Calculated properties

Au (Fm-3m, no. 225), tensile loading in the [110] direction, uniaxial stress state by r2SCAN → d(Au–Au) (most elongated Au–Au bond, tensile strain ε = 0%) 2.917 angstrom, d(Au–Au) (most elongated Au–Au bond, tensile strain ε = 1%) 2.946 angstrom, d(Au–Au) (most elongated Au–Au bond, tensile strain ε = 2.5%) 2.990 angstrom, d(Au–Au) (most elongated Au–Au bond, tensile strain ε = 3.1%) 3.008 angstrom, d(Au–Au) (most elongated Au–Au bond, tensile strain ε = 3.8%) 3.026 angstrom, d(Au–Au) (most elongated Au–Au bond, tensile strain ε = 4.3%) 3.041 angstrom